First-principles data

According to B2GP-PLYP-D3(BJ)//ωB97X-D3(BJ), the electron-impact fragmentation of WFCl5 gas into the cation WCl5⁺ and the atomic anion F⁻ (remark: not checked against measurements) has a thermochemical reaction threshold ΔE(0 K) of 8.92 eV.